Computed values

Task: estimate the r²SCAN result for Cu Σ5 (001) twist GB (fcc) with Sc (areal solute density 1/0.64 nm⁻²) (remark: not checked against measurements; may depend strongly on the coverage).
Answer: free-surface segregation energy from a substitutional site in bulk Cu (negative if bound) (solute at its most stable site on either fracture surface) -0.67 eV